Compound	System	Theory	Remark	Result
low-density amorphous InGaZnO4 (5.53 g/cm³)	O vacancy holding one H (charge 0; as H on metal; the missing O was bonded to 1 In, 1 Ga and 1 Zn; nearest metals Ga at 1.7 Å, Zn at 2.2 Å, In at 2.6 Å, Zn at 3.1 Å and Zn at 3.5 Å)	HSE06 on r2SCAN geometries	not checked against measurements; a learned potential made the glass; this form is never the stable one in HSE06	overall ESR hyperfine broadening from In, Ga and H nuclei (standard deviation σ) 683.6 mT; root-mean-square width of the entire electron spin resonance spectrum arising from indium, gallium and hydrogen hyperfine interactions (neglecting the nucleus that broadens it most) 20.4 mT; unpaired-spin participation ratio relative to the cell size (about 170 atoms) 0.022
a-In–Ga–Zn–O with cation ratio In:Ga:Zn = 1:3:6	O vacancy holding one H (charge 0; as H on metal; the missing O was bonded to 1 Ga and 3 Zn; nearest metals Zn at 1.8 Å, Zn at 2.0 Å, Ga at 2.2 Å, Zn at 2.5 Å and Zn at 3.2 Å)	HSE06 on r2SCAN geometries	not checked against measurements; a learned potential made the glass; this form is never the stable one in HSE06	overall ESR hyperfine broadening from In, Ga and H nuclei (standard deviation σ) 91.4 mT; root-mean-square width of the entire electron spin resonance spectrum arising from indium, gallium and hydrogen hyperfine interactions (neglecting the nucleus that broadens it most) 8.7 mT; unpaired-spin participation ratio relative to the cell size (about 150 atoms) 0.037
a-In–Ga–Zn–O with cation ratio In:Ga:Zn = 2:3:1	O vacancy with one H 3.3 Å away (charge 0; as H on metal; the missing O was bonded to 2 In, 1 Ga and 1 Zn; the metals nearest to the vacant site are In at 1.9 Å, In at 2.0 Å, In at 2.6 Å, In at 2.8 Å and Ga at 3.4 Å)	LAK on r2SCAN geometries	not checked against measurements; a learned potential made the glass; this form is never the stable one in HSE06	overall ESR hyperfine broadening from In, Ga and H nuclei (standard deviation σ) 211.1 mT; root-mean-square width of the entire electron spin resonance spectrum arising from indium, gallium and hydrogen hyperfine interactions (neglecting the nucleus that broadens it most) 79.5 mT; unpaired-spin participation ratio relative to the cell size (about 170 atoms) 0.053
a-In–Ga–Zn–O with cation ratio In:Ga:Zn = 1:1:4	O vacancy holding one H (charge 0; as H on metal; the missing O was bonded to 1 Ga and 2 Zn; nearest metals Zn at 1.7 Å, Ga at 1.8 Å, Zn at 2.1 Å, Zn at 3.1 Å and Zn at 3.2 Å)	HSE06 on r2SCAN geometries	not checked against measurements; a learned potential made the glass; it may ionize in a larger cell; this form is never the stable one in HSE06	overall ESR hyperfine broadening from In, Ga and H nuclei (standard deviation σ) 113.9 mT; root-mean-square width of the entire electron spin resonance spectrum arising from indium, gallium and hydrogen hyperfine interactions (neglecting the nucleus that broadens it most) 14.2 mT; unpaired-spin participation ratio relative to the cell size (about 160 atoms) 0.031
amorphous Ga-Zn oxide (Ga:Zn = 1:1)	O vacancy holding one H (charge 0; as H on metal; the missing O was bonded to 3 Ga; nearest metals Ga at 1.9 Å, Ga at 2.0 Å, Ga at 2.4 Å, Zn at 2.9 Å and Zn at 3.4 Å)	DFT-r2SCAN	not checked against measurements; a learned potential made the glass; it may ionize in a larger cell; this form is never the stable one in HSE06	overall ESR hyperfine broadening from In, Ga and H nuclei (standard deviation σ) 137.1 mT; root-mean-square width of the entire electron spin resonance spectrum arising from indium, gallium and hydrogen hyperfine interactions (neglecting the nucleus that broadens it most) 53.6 mT; unpaired-spin participation ratio relative to the cell size (about 160 atoms) 0.036
a-In–Ga–Zn–O with cation ratio In:Ga:Zn = 2:1:3	O vacancy with one H 2.9 Å away (charge 0; as H on metal; the missing O was bonded to 3 In; the metals nearest to the vacant site are In at 2.1 Å, In at 2.5 Å, In at 2.6 Å, Ga at 2.7 Å and Ga at 3.1 Å)	HSE06 on r2SCAN geometries	not checked against measurements; a learned potential made the glass; the structure isn't a minimum in HSE06; it may ionize in a larger cell; this form is never the stable one in HSE06	overall ESR hyperfine broadening from In, Ga and H nuclei (standard deviation σ) 518.9 mT; root-mean-square width of the entire electron spin resonance spectrum arising from indium, gallium and hydrogen hyperfine interactions (neglecting the nucleus that broadens it most) 25.4 mT; unpaired-spin participation ratio relative to the cell size (about 160 atoms) 0.030
a-In–Ga–Zn–O with cation ratio In:Ga:Zn = 1:4:1	O vacancy holding one H (charge 0; as H on metal; the missing O was bonded to 1 In and 2 Ga; nearest metals Ga at 1.7 Å, In at 2.2 Å, Ga at 2.9 Å, Ga at 3.2 Å and Ga at 3.6 Å)	DFT-r2SCAN	not checked against measurements; a learned potential made the glass; it may ionize in a larger cell; this form is never the stable one in HSE06	overall ESR hyperfine broadening from In, Ga and H nuclei (standard deviation σ) 125.4 mT; root-mean-square width of the entire electron spin resonance spectrum arising from indium, gallium and hydrogen hyperfine interactions (neglecting the nucleus that broadens it most) 17.9 mT; unpaired-spin participation ratio relative to the cell size (about 170 atoms) 0.033
a-In–Ga–Zn–O with cation ratio In:Ga:Zn = 5:1:3	O vacancy holding one H (charge 0; as H on metal; the missing O was bonded to 2 In and 2 Zn; nearest metals Zn at 2.0 Å, In at 2.1 Å, In at 2.1 Å, Zn at 3.2 Å and Zn at 3.5 Å)	HSE06 on r2SCAN geometries	not checked against measurements; a learned potential made the glass; it may ionize in a larger cell; this form is never the stable one in HSE06	overall ESR hyperfine broadening from In, Ga and H nuclei (standard deviation σ) 373.3 mT; root-mean-square width of the entire electron spin resonance spectrum arising from indium, gallium and hydrogen hyperfine interactions (neglecting the nucleus that broadens it most) 124.0 mT; unpaired-spin participation ratio relative to the cell size (about 170 atoms) 0.045
a-In–Ga–Zn–O with cation ratio In:Ga:Zn = 5:1:6	O vacancy holding one H (charge 0; as H on metal; the missing O was bonded to 1 In, 1 Ga and 1 Zn; nearest metals Ga at 2.0 Å, In at 2.1 Å, Zn at 2.5 Å, Zn at 3.3 Å and Zn at 3.7 Å)	DFT-r2SCAN	not checked against measurements; a learned potential made the glass; it may ionize in a larger cell; this form is never the stable one in HSE06	overall ESR hyperfine broadening from In, Ga and H nuclei (standard deviation σ) 524.0 mT; root-mean-square width of the entire electron spin resonance spectrum arising from indium, gallium and hydrogen hyperfine interactions (neglecting the nucleus that broadens it most) 12.7 mT; unpaired-spin participation ratio relative to the cell size (about 160 atoms) 0.037
a-In–Ga–Zn–O with cation ratio In:Ga:Zn = 3:1:1	O vacancy with one H 3.0 Å away (charge 0; as H on metal; the missing O was bonded to 2 In, 1 Ga and 1 Zn; the metals nearest to the vacant site are In at 2.0 Å, In at 2.1 Å, In at 2.5 Å, Zn at 2.6 Å and Ga at 3.2 Å)	LAK on r2SCAN geometries	not checked against measurements; a learned potential made the glass; this form is never the stable one in HSE06	overall ESR hyperfine broadening from In, Ga and H nuclei (standard deviation σ) 280.1 mT; root-mean-square width of the entire electron spin resonance spectrum arising from indium, gallium and hydrogen hyperfine interactions (neglecting the nucleus that broadens it most) 129.6 mT; unpaired-spin participation ratio relative to the cell size (about 170 atoms) 0.053